Calculated properties

r2SCAN meta-GGA run on AuGe5Se4 (I4/mmm) finished: number of electrons in occupied 5d states per Au atom = 9.6, band center ε_5d − E_F of occupied Au states = -4.93 eV, number of electrons in occupied 4s states per Ge atom = 1.8, band center ε_4s − E_F of occupied Ge states = -7.66 eV, number of electrons in occupied 4p states per Ge atom = 2.1, number of electrons in occupied 4p states per Se atom = 4.3